{"compound": "intermetallic La2Ag3Ga", "space_group": "Cm, no. 8", "method": "LDA", "electronic density of states near the Fermi level (within about 0.2 eV) [states/eV per atom]": 0.744}
{"compound": "AsBa3ISe2Sr", "space_group": "Pm, no. 6", "method": "PBEsol", "bulk elastic modulus [GPa]": 35}
{"compound": "silver gold telluride Ag3AuTe2", "space_group": "R32, no. 155", "method": "PBEsol", "hole effective mass (harmonic mean over directions) [m_e]": 0.641, "elastic stiffness constant C11 [GPa]": 81.33, "elastic stiffness constant C12 [GPa]": 65.36, "elastic stiffness constant C13 [GPa]": 19.63, "elastic stiffness constant C33 [GPa]": 77.80}
{"compound": "S5SeTaTi2", "space_group": "P3m1, no. 156", "system": "at 6 GPa", "method": "r2SCAN+D3(BJ)", "remark": "without LO-TO splitting", "highest Γ-point phonon frequency [cm⁻¹]": 434}